Simulation summary

| formula | case | method | remark | result |
|---|---|---|---|---|
| amorphous SiO$_2$ with 4.1 OH per 100 Å² of surface | reaction O-H* + Ru(cymene)(chd) → O-Ru(chd)(cymene·H)* (Ru(cymene)(chd) = (1,3-cyclohexadiene)(p-cymene)ruthenium) at a full inhibitor layer of (dimethylamino)trimethylsilane (bound by SiMe3(NMe2) + H* → SiC3H9* + C2H7N; 2.8 per nm²), surface cell area 1.45 nm² | optB88-vdW//r2SCAN+rVV10 | not checked against measurements; from a constrained structure, not a true saddle; includes a rearrangement of the surface; one patch of a glass that a learned potential made; the slab has a lower form | TS energy relative to separated reactants 3.44 eV; surface reaction barrier starting from the adsorbed state 4.43 eV; inhibitor-induced shift in transition-state energy (inhibited minus uninhibited surface, each at its best site) 3.51 eV |
| Ru(0001) (clean surface) | reaction Hf(NMe2)4 → Hf(NMe2)3* + NMe2* (Hf(NMe2)4 = tetrakis(dimethylamido)hafnium) at a full inhibitor layer of ethanethiol (bound by EtSH → C2H5S* + ½ H2; 6.3 per nm²), surface cell area 1.57 nm² | rev-vdW-DF2//r2SCAN+rVV10 | not checked against measurements; a structure isn't fully relaxed; from a constrained structure, not a true saddle | TS energy relative to separated reactants 4.39 eV; surface reaction barrier starting from the adsorbed state 4.88 eV; inhibitor-induced shift in transition-state energy (inhibited minus uninhibited surface, each at its best site) 6.95 eV |
| amorphous HfO$_2$ with 6.7 OH per 100 Å² of surface | reaction [C4H9S]* + Hf(OtBu)4 → OtBu* + [C4H9S]Hf(OtBu)3 (Hf(OtBu)4 = tetrakis(tert-butoxo)hafnium) at a full inhibitor layer of butanethiol (bound by BuSH + OH* → C4H9S* + H2O; 3.3 per nm²), surface cell area 1.19 nm² | rev-vdW-DF2//r2SCAN+rVV10 | not checked against measurements; from a constrained structure, not a true saddle; one patch of a glass that a learned potential made | TS energy relative to separated reactants 1.18 eV |
| a-Si$_3$N$_4$ with 4.3 NH$_2$/nm² and 4.3 NH/nm² | reaction N-H* + Ru(tmm)(CO)3 → N-Ru(CO)3(tmm·H)* (Ru(tmm)(CO)3 = tricarbonyl(trimethylenemethane)ruthenium), surface cell area 1.16 nm² | ωB97M-V//r2SCAN+rVV10 | r2SCAN+rVV10 missed its lab check on barriers; its edge-sharing tetrahedra may be unusually reactive; one patch of a glass that a learned potential made; the reference surface relaxed to a lower form; the saddle may be that of another motion; the slab has a lower form | TS energy relative to separated reactants 0.55 eV |
| W(110) (clean surface) | reaction Hf(OtBu)4 → Hf(OtBu)3* + OtBu* (Hf(OtBu)4 = tetrakis(tert-butoxo)hafnium) at a full inhibitor layer of butanethiol (bound by BuSH → C4H9* + S* + ½ H2; 2.7 per nm²), surface cell area 1.48 nm² | r2SCAN+rVV10 | not checked against measurements; the inhibitors move aside, over an unknown barrier | TS energy relative to separated reactants 2.41 eV; surface reaction barrier starting from the adsorbed state 3.35 eV; inhibitor-induced shift in transition-state energy (inhibited minus uninhibited surface, each at its best site) 5.32 eV; energy change of reaction from isolated reactants to adsorbed products 1.44 eV |
| amorphous Al$_2$O$_3$ with 7.2 OH per 100 Å² of surface | reaction MoF6 → MoF5* + F* at a full inhibitor layer of butylphosphonic acid (bound by BuPO3H2 + OH* → PC4H10O3* + H2O; 5.4 per nm²), surface cell area 1.11 nm² | rev-vdW-DF2//r2SCAN+rVV10 | not checked against measurements; from a constrained structure, not a true saddle; one patch of a glass that a learned potential made; the reference layer relaxed to a lower form; the slab has a lower form | TS energy relative to separated reactants 5.71 eV; surface reaction barrier starting from the adsorbed state 6.01 eV; inhibitor-induced shift in transition-state energy (inhibited minus uninhibited surface, each at its best site) 7.15 eV |